{"formula": "ordered In0.5Al0.5Sb(11-20)", "sg": "R3m", "case": "slab thickness = 4.5 Å", "xc": "PET-OMAD-S+D3(BJ) (machine-learned potential)", "surface energy [J/m²]": 0.66}
{"formula": "ThPt2Si2", "sg": "Immm", "case": "Pt-site Fe, 10% Fe-doped, under -1.2% (100) epitaxial strain", "xc": "DFT (PBEsol)", "density of states within about 0.4 eV of the Fermi level [states/eV per atom]": 0.547, "spin polarisation near the Fermi level [%]": -2.77, "net spin moment of the cell [μB]": 1.777, "largest spin moment on one atom [μB]": 1.522}